Simulation summary

According to PBE, monoclinic Ti$_2$MoPtSi$_4$ in Pm (at 4 GPa) has a near-Fermi-level density of states (DOS, window half-width ≈ 0.2 eV) of 0.462 states/eV per atom.

According to LAK, monoclinic TaTiSiGe in Pm has a near-Fermi-level density of states (DOS, window half-width ≈ 0.2 eV) of 0.500 states/eV per atom.

According to PBE+D3(BJ), hexagonal SbTaS$_2$Se$_2$ in P$\bar{6}$m2 (+1% uniaxial strain along [11-20]) has a near-Fermi-level density of states (DOS, window half-width ≈ 0.2 eV) of 0.610 states/eV per atom, an E(ε) − E(0) of 0.780 meV per atom and a stress along the uniaxial loading direction (positive for tension) of 1.115 GPa.

According to PBEsol, 1T-PdTe$_2$ (at 4 GPa) has a near-Fermi-level density of states (DOS, window half-width ≈ 0.2 eV) of 0.458 states/eV per atom and a mean carrier speed at the Fermi energy of 7.193 10⁵ m/s.

According to GFN1-xTB (tight binding), rhombohedral PbSi$_4$C$_3$Ge$_2$ in R3m (at 6 GPa) has a near-Fermi-level density of states (DOS, window half-width ≈ 0.2 eV) of 0.158 states/eV per atom.

According to optB86b-vdW, tetragonal Mn$_3$Co$_3$GaPb in P4mm has a near-Fermi-level density of states (DOS, window half-width ≈ 0.2 eV) of 1.095 states/eV per atom, a spin polarization around the Fermi energy of -54.37 % and a maximum local spin moment of 3.141 μB.

At the LAK level, monoclinic IrPt$_2$PdSi$_4$ in Pm (+2% biaxial strain in the (001) plane) shows a near-Fermi-level density of states (DOS, window half-width ≈ 0.2 eV) of 0.224 states/eV per atom.

According to r2SCAN, MnFe2Pt in P-6m2 has a near-Fermi-level density of states (DOS, window half-width ≈ 0.2 eV) of 0.927 states/eV per atom, a mean carrier speed at the Fermi energy of 3.146 10⁵ m/s, a spin polarization around the Fermi energy of -64.96 % and a maximum local spin moment of 3.677 μB.

At the PBEsol level, rhombohedral NaTiNBr in R3m shows a near-Fermi-level density of states (DOS, window half-width ≈ 0.2 eV) of 0.404 states/eV per atom, a mean carrier speed at the Fermi energy of 1.829 10⁵ m/s, a spin polarization around the Fermi energy of 29.56 % and a maximum local spin moment of 0.704 μB.

According to PBEsol, TiTa3Nb2C3 in Cm (-1% biaxial strain in the (001) plane) has a near-Fermi-level density of states (DOS, window half-width ≈ 0.2 eV) of 0.296 states/eV per atom, an E(ε) − E(0) of 3.747 meV per atom and an average in-plane stress (σ$_{xx}$ + σ$_{yy}$)/2 (tensile > 0) of -4.407 GPa.

At the PBEsol level, MnNiP2 in P-3m1 shows a near-Fermi-level density of states (DOS, window half-width ≈ 0.2 eV) of 0.496 states/eV per atom, a spin polarization around the Fermi energy of 11.47 % and a maximum local spin moment of 1.751 μB.

According to SCAN, tetragonal TiTaRu$_2$ in P4/mmm (+1% uniaxial strain along [001]) has a near-Fermi-level density of states (DOS, window half-width ≈ 0.2 eV) of 0.725 states/eV per atom, a mean carrier speed at the Fermi energy of 3.398 10⁵ m/s, an E(ε) − E(0) of -0.534 meV per atom and a stress along the uniaxial loading direction (positive for tension) of 1.524 GPa.

At the r2SCAN+rVV10 level, NbW2Mo3 in Cmm2 (-3% biaxial strain in the (010) plane) shows a near-Fermi-level density of states (DOS, window half-width ≈ 0.2 eV) of 0.474 states/eV per atom.

At the r2SCAN level, V4CN3 in P3m1 (-1.5% uniaxial strain along [11-20]) shows a near-Fermi-level density of states (DOS, window half-width ≈ 0.2 eV) of 0.646 states/eV per atom, an E(ε) − E(0) of 0.823 meV per atom and a stress along the uniaxial loading direction (positive for tension) of -1.972 GPa.

At the PBE level, ZrTi2NbN4 in Cmmm shows a near-Fermi-level density of states (DOS, window half-width ≈ 0.2 eV) of 0.438 states/eV per atom.

At the PBEsol level, cubic NiMo$_2$ in Fm$\bar{3}$m shows a near-Fermi-level density of states (DOS, window half-width ≈ 0.2 eV) of 1.269 states/eV per atom and a mean carrier speed at the Fermi energy of 3.647 10⁵ m/s.

According to PBEsol, trigonal Zn$_3$P$_2$ in P$\bar{3}$m1 has a near-Fermi-level density of states (DOS, window half-width ≈ 0.2 eV) of 0.202 states/eV per atom.

At the PBEsol level, orthorhombic TiPtSiGe in Pmc2$_1$ (+1.5% biaxial strain in the (001) plane) (remark: doubtful: it relaxed to a cell whose proportions differ from the given one's by over 8%) shows a near-Fermi-level density of states (DOS, window half-width ≈ 0.2 eV) of 0.657 states/eV per atom, an E(ε) − E(0) of 3.775 meV per atom and an average in-plane stress (σ$_{xx}$ + σ$_{yy}$)/2 (tensile > 0) of 2.411 GPa.

At the LAK level, auricupride (AuCu$_3$) shows a near-Fermi-level density of states (DOS, window half-width ≈ 0.2 eV) of 0.276 states/eV per atom and a mean carrier speed at the Fermi energy of 9.051 10⁵ m/s.

According to r2SCAN+D3(BJ)-ATM, tetragonal Cu$_3$Ag$_3$Sn$_2$ in P4mm (-1.5% biaxial strain in the (001) plane) has a near-Fermi-level density of states (DOS, window half-width ≈ 0.2 eV) of 0.269 states/eV per atom.

At the RPBE level, MgGeSi2P4 in I-4 shows a near-Fermi-level density of states (DOS, window half-width ≈ 0.2 eV) of 0.202 states/eV per atom.

According to rSCAN, monoclinic TaMoS$_4$ in Cm has a near-Fermi-level density of states (DOS, window half-width ≈ 0.2 eV) of 0.423 states/eV per atom.

At the PBE level, hexagonal WHfS$_4$ in P$\bar{6}$m2 (remark: doubtful) shows a near-Fermi-level density of states (DOS, window half-width ≈ 0.2 eV) of 0.143 states/eV per atom.

According to PBE, WC-type HfN has a near-Fermi-level density of states (DOS, window half-width ≈ 0.2 eV) of 0.799 states/eV per atom, a mean carrier speed at the Fermi energy of 3.315 10⁵ m/s and an E − E$_{rocksalt}$ of 388.8 meV per atom.

According to AM05, NiPtAgAl in F-43m has a near-Fermi-level density of states (DOS, window half-width ≈ 0.2 eV) of 0.505 states/eV per atom and a mean carrier speed at the Fermi energy of 5.904 10⁵ m/s.

According to RPBE, tetragonal TiMoCoAl$_5$ in P4/mmm has a near-Fermi-level density of states (DOS, window half-width ≈ 0.2 eV) of 0.735 states/eV per atom.

At the r2SCAN level, monoclinic ordered Ta$_{0.25}$Nb$_{0.75}$N in Pm (+1% uniaxial strain along [010], other dimensions held) shows a near-Fermi-level density of states (DOS, window half-width ≈ 0.2 eV) of 0.273 states/eV per atom.

According to PBE, rhombohedral RhCo in R$\bar{3}$m (at 3 GPa) has a near-Fermi-level density of states (DOS, window half-width ≈ 0.2 eV) of 1.492 states/eV per atom, a mean carrier speed at the Fermi energy of 3.637 10⁵ m/s, a spin polarization around the Fermi energy of -17.81 % and a maximum local spin moment of 1.776 μB.

At the PBE level, rhombohedral AuAlSbCl in R3m (at 1.5 GPa) shows a near-Fermi-level density of states (DOS, window half-width ≈ 0.2 eV) of 0.354 states/eV per atom and a mean carrier speed at the Fermi energy of 6.801 10⁵ m/s.

According to SCAN, MgGe2SnTe5 in P3m1 has a near-Fermi-level density of states (DOS, window half-width ≈ 0.2 eV) of 0.577 states/eV per atom.

At the LDA level, antiperovskite La$_3$InN shows a near-Fermi-level density of states (DOS, window half-width ≈ 0.2 eV) of 0.535 states/eV per atom.

According to rev-vdW-DF2, hexagonal CdSiSe$_2$ in P$\bar{6}$m2 (-3% uniaxial strain along [0001], other dimensions held) (remark: doubtful) has a near-Fermi-level density of states (DOS, window half-width ≈ 0.2 eV) of 0.261 states/eV per atom and an E(ε) − E(0) of 6.845 meV per atom.